Computed values

Compound  Symmetry  System  Method  Remark  Result
CHC(O)CHCC(C)CC(ads) on Ru(10-11)  -  -  r²SCAN+rVV10//rev-vdW-DF2  the same calculation in rev-vdW-DF2 missed its lab check  formation energy taking CH4(g), H2O(g) and H2(g) as reference states 10.05 eV
RuCl adsorbed on Al-terminated RuAl(100)  -  -  r²SCAN+rVV10//rev-vdW-DF2  the same calculation in rev-vdW-DF2 missed its lab check  energy of formation from Ru(s), HCl(g) and H2(g) -0.24 eV
monoclinic HfO2  P21/c  W on Hf's site, charge -2, spin 1, about C1 symmetry, nucleus: W with 6 O at 2.03 to 2.36 Å, part of the defect and with the most spin  PBEsol on HSE06 geometries  transition-metal guests' couplings missed their lab check; this charge is never the stable one; the orbital term is left out, and may be large; the isotropic part lacks core polarization  anisotropic ¹⁸³W hyperfine coupling constant b (A∥ = a + 2b) 6.87 MHz
cyclo[CH(SiCl3)CHCHCHCH]* ⟶ (Cp)* + SiCl3* on NiSi(111) with mixed Ni/Si termination  -  -  RPBE//rev-vdW-DF2  -  activation energy (E_a) relative to the adsorbed reactant state 1.46 eV; apparent activation barrier, referenced to the gas-phase reactant 0.91 eV
α-cristobalite SiO2(101) with a single-silanol density of 4.9 nm⁻²  -  band of the bend of OH bonded to Hf and Si (one mode per cell) at the reacting site after the step O-H* + HfCl4 → O-HfCl3* + HCl, 1.6 nm² per periodic cell  rev-vdW-DF2  not checked against measurements; the product may have lower forms  out-of-plane IR intensity per cell 110 km/mol
gas-phase dissociation HfCpF3 → HfCpF2 + F  -  -  B2GP-PLYP-D3(BJ)//ωB97X-D3(BJ)  not checked against measurements  bond dissociation energy (BDE) at 0 K 6.74 eV
Re(0001) bearing 3.8 terrace Br per nm²  -  etch step *ReBr2 + *Br → ReBr3(g) (the Re is an adatom, and takes Br from the terrace), 1.05 nm² slab cell  rev-vdW-DF2//r²SCAN+rVV10  not checked against measurements; other bonds change too; the open-shell product is less sure  reaction energy including product desorption 6.54 eV; energy to desorb the gaseous product 5.69 eV; product desorption energy, starting from its lowest-energy adsorption mode found 5.91 eV
zinc-blende indium monophosphide  F-43m  B_In defect, most stable configuration of each charge state  DD-r²SCAN  -  relaxation volume ΔV_rel of the 0 charge state -36.9 Å3; biaxial strain coefficient of the formation energy, (001) plane, tensile strain positive, charge state q = 0 149 meV/%; slope of defect formation energy vs. axial tensile strain, uniaxial stress in the [110] direction, q = 0 74 meV/%
the gas-phase dissociative electron attachment e⁻ + CH2ClI → CH2Cl⁻ + I  -  -  PBE0-D3(BJ)//ωB97X-D3(BJ)  not checked against measurements  thermodynamic threshold (T = 0 K) 1.59 eV
amorphous phase of In-Ga-Zn-O with 1:1:4 cation stoichiometry  -  O atom (neighbours Zn at 1.93 Å (which has 3 O), Zn at 1.94 Å (4 O), Zn at 1.98 Å (4 O), Zn at 2.00 Å (5 O); H at 2.22 Å; 2.22 Å from the defect) at an O vacancy holding two H (charge +1; as two H on metals; the missing O was bonded to 1 In and 3 Zn; nearest metals Zn at 1.8 Å, Zn at 1.9 Å, Zn at 2.1 Å, In at 2.6 Å and Ga at 3.2 Å)  HSE06 on r²SCAN geometries  a learned potential made the glass; this form is never the stable one in HSE06  ¹⁷O Fermi contact term -37.0 MHz; ¹⁷O hyperfine tensor eigenvalue closest to zero -7.0 MHz; ¹⁷O hyperfine coupling A_yy (intermediate-magnitude principal value) -7.0 MHz; largest-magnitude principal component of the oxygen-17 hyperfine interaction -95.0 MHz
amorphous InGaZnO4 surface with an OH density of 6.9 nm⁻²  -  reaction HfCl4 → HfCl3* + Cl*, supercell area 1.16 nm², p_gas = 10 Pa  transition-state theory on optB88-vdW//r²SCAN+rVV10  r2SCAN+rVV10 missed its lab check on sticking probabilities; a lower path may exist; an unconfirmed saddle; includes a rearrangement of the surface; one patch of a glass that a learned potential made; other bonds change too; the adsorbed molecule has a nearly broken bond; the product can fall back, so it assumes a further step that takes 1 s; the slab has a lower form; with estimated vibrations  log10 of the net turnover frequency in s⁻¹ at 150 °C, neglecting competing reactions -3.1; log10 of the net turnover frequency in s⁻¹ at 250 °C, neglecting competing reactions -0.4; log10 of the net turnover frequency in s⁻¹ at 350 °C, neglecting competing reactions 0.1; log10 of the net turnover frequency in s⁻¹ at 450 °C, neglecting competing reactions 0.2
abstraction TS for AlF3(g) + CH3(g) → AlF2(g) + CH3F(g)  -  S = 1/2 pathway  ωB97X-D3(BJ)  -  magnitude of the imaginary wavenumber 838 cm⁻¹; Al···C separation in the additional bonding contact between the reactants 2.69 Å; Mayer bond order (MBO) of the additional Al–C bond linking the reactants 0.45; total Hirshfeld charge of the reactant 1 fragment -0.25 e; α minus β electron population on the first reactant's atoms 0.71
polar orthorhombic (Pca21) ZrO2 with Y on 6.25% of the cation sites and compensating vacancies on 1.56% of the O sites  -  (111) film at -1% biaxial strain, one quasi-random Zr30Y2O63 cell  HSE06 on r²SCAN+rVV10 geometries  not checked against measurements  calculated band gap E_g (counting any defect levels) 4.81 eV
H atom transfer from adsorbed SiH2F to the Si-terminated NiSi2(111) surface, leaving SiHF*  -  -  RPBE//rev-vdW-DF2  not checked against measurements  reaction energy relative to isolated adsorbed species, without coadsorbate interactions 0.06 eV
native oxide of tungsten, modeled as amorphous WO3 with 4.1 OH per nm²  -  reaction O-H* + MoOF4 → O-MoOF3* + HF, in-plane cell area 1.46 nm²  optB88-vdW//r²SCAN+rVV10  not checked against measurements; one patch of a glass that a learned potential made  reaction energy from the separated reactants to the adsorbed products -0.65 eV; E(separated products) − E(separated reactants) 0.31 eV; reaction energy including product desorption, relative to the separated reactants, with the surface annealed -0.18 eV; ΔE_des (gaseous product) 0.96 eV
gaseous AlCl2(NHtBu)⁻  -  doublet, anion of: (tert-butylamido)dichloroaluminium  ωB97X-D3(BJ)  -  smallest aluminum–chlorine internuclear separation (central atom to ligand) 2.214 Å; largest Al–Cl separation between centre and ligand 2.230 Å; Al–N interatomic distance 1.830 Å; Cl–Al–Cl angle 108 deg; minimum bond angle θ(Cl–Al–N) 103 deg; ∠(Cl–Al–N)_max 111 deg
amorphous Al2O3 with 7.2 OH per nm²  -  reaction O-H* + WCl5 → O-WCl4* + HCl at a full inhibitor layer of bis(dimethylamino)dimethylsilane (bound by SiMe2(NMe2)2 + H* → SiC4H12N* + C2H7N; 1.8 per nm²), 1.11 nm² cell, gas at 10 Pa  transition-state theory on rev-vdW-DF2//r²SCAN+rVV10  not checked against measurements; from a constrained structure, not a true saddle; one patch of a glass that a learned potential made; the slab has a lower form; the top may be a constrained point on the way into the layer; with estimated vibrations  log k (base 10, k in s⁻¹) for the surface reaction from the adsorbed state at 400 °C 9.0
Ge(100)-(2×1), with one Cl on each dimer atom  -  etch step (*Ge)2GeCl2 + Cl(g) → (*Ge)GeCl3 + *Ge• (Cl• breaking the Ge-Ge back bond; once the site has reacted with 1 Cl2), 1.28 nm² cell  HSE06-D3(BJ)//r²SCAN+rVV10 with a ωB97M-V cluster correction  not checked against measurements; includes the strain of a crowded layer; without the halogen atom's spin-orbit coupling  binding energy of the reactant on the surface before reaction (negative if bound) -0.24 eV
surface reaction CH2CNHCH2_ads → CH2CNHCH_ads + H_ads on single-crystal Co(0001)  -  -  harmonic transition-state theory on r²SCAN+rVV10//rev-vdW-DF2  the same calculation in rev-vdW-DF2 missed its lab check on barriers  log10(k_1/s⁻¹), forward step, T = 200 °C 9.4; log10(k_1/s⁻¹), forward step, T = 300 °C 10.1; log10(k_1/s⁻¹), forward step, T = 400 °C 10.5; log10 of the reverse rate constant in s⁻¹ at 300 °C, per site at unit coverages 8.0
freestanding (101)-oriented ZrO2 thin film 8 cation layers thick, cut from the ferroelectric orthorhombic Pca2_1 phase  -  polar axis ∥ c, H2O adsorbed on both sides (3 per side per 37 Å² cell), the positive side losing 1 H⁺ per cell to the negative side  r²SCAN+rVV10  not checked against measurements  average Bader charge per cation in cation layer 7 from the P+ surface 2.69 e; average Bader charge per cation in cation layer 8 from the P+ surface 2.68 e
isolated neutral Ge–Cd diatomic system  -  energies in the center-of-mass system, collision at zero impact parameter, lowest state found  scalar-relativistic LDA  not checked against measurements  apsis of the collision at 1 eV 1.947 Å; apsis of the collision at 3 eV 1.821 Å; apsis of the collision at 10 eV 1.608 Å; apsis of the collision at 30 eV 1.374 Å; apsis of the collision at 100 eV 1.114 Å; apsis of the collision at 300 eV 0.883 Å
single F atom inserted into amorphous MoN  -  in one cell, at the highest saddle of the easiest endless path, with nearby atoms Mo 2.07, Mo 2.13, N 2.26, N 2.30, N 2.35, Mo 2.40, Mo 2.56 Å away  DFT-r2SCAN  a learned potential made the glass  Bader effective charge of F -0.76 e; approximate V̄_F per atom 4.7 Å3; greatest distance moved by a host atom (one of the nitrogen atoms) 0.42 Å
substitutional Si at a top-layer Al site of the Al-terminated θ-CuAl2(001) surface  -  -  BEEF-vdW on rescaled rev-vdW-DF2 geometries  the same calculation in rev-vdW-DF2 missed its lab check on pure metals  substitutional formation energy E_form (Si supplied by solid silicon, Al removed to solid aluminum) 0.25 eV; seg. energy (ref. like site at depth 4.7 Å, negative favors this site) -0.30 eV
monoclinic (P21/c) ZrO2 with Ge on 6.25% of the cation sites  -  clamped to the polar phase's (001) plane at -3% biaxial strain, in its own lowest orientation, one quasi-random Zr30Ge2O64 cell  HSE06 on r²SCAN+rVV10 geometries  not checked against measurements  energy above the polar Pca2_1 film -62.2 meV per formula unit
Ru(0001)/PtSi(010) junction between hcp Ru and MnP-type PtSi  -  sequence from the lowest layer up, 16:3 near-coincidence of surface cells, strains within 2.5%, 8° rotation between one crystal's close-packed rows and the next's  LAK + Landauer transport  the same calculation in r2SCAN missed its lab check on sharp joins of pure metals; an idealized interface; a lower structure may exist  specific resistance 2.34 fΩ m²; R̄ (incident from bottom Ru) 84.6 %; R̄ for electrons incident from the upper PtSi 37.5 %; area-normalized Landauer conductance 0.2607 ×10¹⁵ S/m²
amorphous phase of In-Ga-Zn-O with 4:2:3 cation stoichiometry  -  O atom (bonded to 2 In and 2 Zn; 3.63 Å from the defect) at interstitial H (charge -1; as a hydroxyl; nearest metals Zn at 2.4 Å, In at 2.6 Å, In at 2.6 Å, In at 3.0 Å and In at 3.0 Å)  LAK on r²SCAN geometries  such values missed their lab check; a learned potential made the glass; it may ionize in a larger cell; metals trap two of the electrons, and in HSE06 such forms are almost never as stable as charge +1; includes a lasting rearrangement of the glass; the sign means little, as η is near 1  ¹⁷O quadrupolar coupling constant C_Q 1.59 MHz
gas-phase dissociative ionization e⁻ + AlH3(NCMe) → AlH3⁺ + MeCN + 2 e⁻  -  NCMe: acetonitrile  B2GP-PLYP-D3(BJ)//ωB97X-D3(BJ)  not checked against measurements  thermodynamic threshold (T = 0 K) 11.20 eV
the gas-phase dissociation CHClI → CHI + Cl  -  -  PBE0-D3(BJ)//ωB97X-D3(BJ)  not checked against measurements; a ground state's spin is unsure  bond dissociation energy (BDE) at 0 K 3.98 eV
random fcc Cu0.917Zn0.083 alloy sheared on (111) by half of 1/6[11-2]  -  unsegregated  DFT-r2SCAN  rough  dilatation normal to the fault 0.05 Å
wurtzite GaN  P63mc  Bi on Ga's site, neutral, 1e20 defects/cm³  PBEsol (partly with r²SCAN force constants) + T-matrix and Boltzmann transport  the same calculation in r2SCAN missed its lab check  mean defect-induced phonon scattering rate at 1 THz 0.84 ns⁻¹; mean defect-induced phonon scattering rate at 1.5 THz 11 ns⁻¹; mean defect-induced phonon scattering rate at 2 THz 300 ns⁻¹; mean defect-induced phonon scattering rate at 3 THz 73 ns⁻¹; mean defect-induced phonon scattering rate at 4 THz 53 ns⁻¹; mean defect-induced phonon scattering rate at 6 THz 49 ns⁻¹
CH3C(O)NCH2(ads) on Ni(111)  -  -  r²SCAN+rVV10//rev-vdW-DF2  the same calculation in rev-vdW-DF2 missed its lab check on binding energies  harmonic Gibbs free energy of adsorption at 10 Pa and 200 °C -1.17 eV; harmonic Gibbs free energy of adsorption at 10 Pa and 300 °C -0.87 eV; harmonic Gibbs free energy of adsorption at 10 Pa and 400 °C -0.57 eV
solid Ti(C13H15)(C7H7) (C13H15 has SMILES CC(C)(C)[c-]1ccc2ccccc21, C7H7 has SMILES C1=CC=C[CH-]C=C1)  -  molecular crystal, space group P21/c, Z = 4 in the primitive cell, hypothetical structure based on the Zr analogue  rev-vdW-DF2  -  Ti-C bond length (avg.) 2.270 Å; nearest C–H distance between neighboring molecules 2.63 Å; shortest nonbonded H...H distance between molecules 2.18 Å; shortest nonbonded C...C distance between molecules 3.43 Å